r2SCAN with HSE06 band edges predicts that F substituting for O in Na2BeSiO4 in P2_1/c, No. 14 (4e (0.06, 0.24, 0.38)) has a no. of unpaired electrons for defect charge +1 of 0.00, a no. of unpaired electrons for defect charge 0 of 1 and a no. of unpaired electrons for defect charge -1 of 0.00.
r²SCAN gives the (0001) surface of Bi2Si3O9 in P63/m (ending in Bi over 3 O, from the bulk band edges) an ionization potential (IP) of 4.78 eV.